Computed values

Calculations on Ca3Ga5 (Cmcm) with r2SCAN yield a plasma energy (a) of 3.9 eV, a plasma energy (b) of 2.0 eV and a plasma energy (c) of 2.5 eV.

Calculations on free carriers (electrons) in tetragonal Cu2O5S2Sc2Sr3 (I4/mmm) with r2SCAN + spin-orbit coupling yield a highest power factor over relaxation time (300 K) of 2.5 ×10¹⁰ W/(m K² s), a highest power factor over relaxation time (600 K) of 7.6 ×10¹⁰ W/(m K² s) and a highest power factor over relaxation time (900 K) of 18 ×10¹⁰ W/(m K² s).

With r2SCAN + spin-orbit coupling, we obtain for hole carriers in rhombohedral ZrCl (zirconium monochloride) (R-3m) (remark: The undoped crystal's own electrons and holes change the coefficient by 10 μV/K or more up to 10²⁰ per cm³ at 300 K, up to 10²⁰ at 600 K and up to 10²¹ at 900 K, and the second set's often at heavier doping and lower temperature too. Those values, of which some even have their sign reversed, hang on the overlap, and on giving electrons and holes the same relaxation time. r2SCAN can close a real gap. HSE06 gives these bands no gap) a highest power factor over relaxation time (300 K) of 0.78 ×10¹⁰ W/(m K² s), a highest power factor over relaxation time (600 K) of 1.7 ×10¹⁰ W/(m K² s) and a highest power factor over relaxation time (900 K) of 1.3 ×10¹⁰ W/(m K² s).

Calculations on orthorhombic HoPdSn (Pnma) with r2SCAN yield a resistivity rise at 300 K of 0.34 % per K, a resistivity at 77 K of 7.8 μΩ cm, a resistivity of 8nm wire along best of three axes at 300 K of 44 μΩ cm, a current weighted mean free path at 300 K of 5.9 nm, a Drude lifetime at 300 K of 8.9 fs and an electronic thermal conductivity by Wiedemann Franz at 300 K of 20 W/(m K).